## magnesium cadmium telluride (Mg₃CdTe₄) in P4̄3m, Co substituting for Cd, chemically ordered alloy
r2SCAN+rVV10 results
shortest Co–Te bond length, q = +1: 2.58 Å
displacement of Co from the lattice site in charge state +1: 0.01 Å
shortest Co–Te bond length, q = 0: 2.63 Å
displacement of Co from the lattice site in charge state 0: 0.01 Å
shortest Co–Te bond length, q = -1: 2.61 Å
displacement of Co from the lattice site in charge state -1: 0.11 Å